PBE run on MnP-type platinum monogermanide(001) slab, slab thickness = 12.2 Å finished: work function = 4.59 eV
PBE run on In2AuSb3 (Imm2), (010) surface, 7.0 Å film finished: work function = 4.77 eV
PBEsol run on AlMnY, slab cut parallel to the (100) plane, ~10 Å thick, indexed on the ordered crystal's axes finished: work function = 3.69 eV
LDA run on trigonal AgIn(112̄0) slab (#156), slab thickness = 4.7 Å finished: work function = 4.45 eV
r2SCAN run on tetragonal CoFeScTa(110) slab (#99), slab thickness = 6.5 Å (remark: doubtful) finished: work function = 4.18 eV
LDA run on tantalum (Ta), slab cut parallel to the (111) plane, ~10 Å thick, outermost Ta replaced by Nb finished: work function = 3.55 eV
rev-vdW-DF2 run on As (Cmce), sheet, 3 layers (remark: doubtful) finished: work function = 4.50 eV; vs observed: As (amorphous): work function = 4.66 eV (300 K, photoelectric emission)
r2SCAN run on B20 chromium monosilicide(001) slab, slab thickness = 6.8 Å (remark: doubtful) finished: work function = 4.40 eV; vs observed: CrSi (P213): work function = 3.47 eV (298 K)
r2SCAN run on orthorhombic Si₄TaTi(110) slab (#22), slab thickness = 6.2 Å finished: work function = 4.23 eV
PBE run on tetragonal HfN₄Ti₃(110) slab (#123), slab thickness = 8.7 Å finished: work function = 2.55 eV
PBE run on tetragonal FeNi(110) slab (#99), slab thickness = 7.1 Å finished: work function = 4.50 eV
PBEsol run on trigonal AlCInO(112̄0) slab (#156), slab thickness = 8.5 Å finished: work function = 4.41 eV
LDA run on FeB-type hafnium monosilicide(100) slab (#62), slab thickness = 3.4 Å finished: work function = 2.98 eV
r2SCAN+D3(BJ) run on C54 titanium disilicide(010) slab (#70), slab thickness = 10.2 Å finished: work function = 4.68 eV; vs observed: TiSi2 (Fddd): work function = 3.95 eV
WC run on HfSnS4, Cl substituting for S (next to 2 Hf and 1 Sn) in a sheet, 12.5% Cl (remark: doubtful) finished: work function = 5.34 eV
PBEsol run on orthorhombic B₄Co₂Mo(001) slab (#71), slab thickness = 6.2 Å finished: work function = 5.15 eV